crystal	space group	case	method	remark	result
Fe4Co5	I4/mmm	(100) surface, 8.4 Å film	LDA	-	work function 4.03 eV
Sc5In2N7 (scandium indium nitride)	C2/m, no. 12	Hf_{Sc} defect (site 1 of 3), 1 out of 10	BLYP	-	calculated widest gap near the Fermi level 0.967 eV; calculated gap between filled and empty levels 0.000 eV
MoSTe	P3m1	I substituting for S (site 1 of 3), 1 in 12	r2SCAN+D3(BJ)	-	substitution energy 1.62 eV
FrNiBr3 (francium nickel bromide)	P63/mmc, no. 194	neutral Fr_{i} defect, 30 atoms per supercell	HLE16	-	net spin moment of the cell 11 μB; largest spin moment on one atom 1.293 μB
LaYIrGa	-	(010) film, about 10 Å thick (on the ordered crystal's own axes), with Sn for the outermost Ga	r2SCAN	-	work function 3.19 eV
Ba-Pd-Sn compound Ba3PdSn3	P-1, no. 2	neutral H_{i} defect, 28 atoms per supercell	vdW-DF2	-	density of states within about 0.4 eV of the Fermi level 0.567 states/eV per atom
Ta4Nb4Mo	I4/mmm	(100) surface, 9.8 Å film	HSE12	-	work function 3.53 eV
Mn-Ru-Co-Sn compound MnRuCoSn	F-43m, no. 216	(110) surface plane, 8.6 Å thin film	LDA	doubtful: it includes the strain energy of another functional's geometry	surface energy 2.05 J/m²
La4GeAsS2	P2/m, no. 10	neutral V_{As} defect, 32-atom supercell, referenced to the pure elements	PBEsol	-	formation energy 3.67 eV
HfPTe	Immm, no. 71	-	PBEsol	-	formation energy -0.91 eV per atom
NbVO4 (niobium vanadium oxide)	Cmcm, no. 63	-	HSE06	-	largest spin moment on one atom 1.853 μB
PtBaTeO6	P312, no. 149	(11-20) surface plane, 10.5 Å thin film	LDA	doubtful: the cells may differ in a second way, such as a distortion that only some of them made, so their differences needn't come from the stated change	electron affinity 5.05 eV